{"compound": "Ba3CdZnSc2As2O5", "space_group": "I-4m2", "method": "DFT-r2SCAN", "ΔHf [eV/atom]": -2.5}
{"compound": "strontium peroxide (SrO2)", "space_group": "C2", "system": "(001) surface", "method": "DFT-r2SCAN", "valence band maximum below the vacuum level [eV]": 6.2}
{"compound": "Cr5CoGa3", "space_group": "I4mm", "system": "bands: pbesol", "method": "PBEsol+Gutzwiller", "Gutzwiller mass enhancement m*/m": 1.19, "Sommerfeld constant per mole of formula units from the Gutzwiller method [mJ/(mol K²)]": 33.1, "single-axis root-mean-square local moment of the most magnetic atom in the Gutzwiller approximation [μB]": 1.96}
{"compound": "GaMoTe2", "space_group": "P1", "method": "r2SCAN+rVV10", "volume per atom [Å3/atom]": 30}